DFT results

When Zn(C$_{2}$H$_{5}$)F on Mo(110) is calculated with rev-vdW-DF2 (remark: this method missed its lab check on binding energies; some starts fell apart, so it may be short-lived), the Gibbs free energy change on adsorption (harmonic) at 200 °C and 10 Pa is -0.56 eV, the Gibbs free energy change on adsorption (harmonic) at 300 °C and 10 Pa is -0.29 eV and the Gibbs free energy change on adsorption (harmonic) at 400 °C and 10 Pa is -0.03 eV.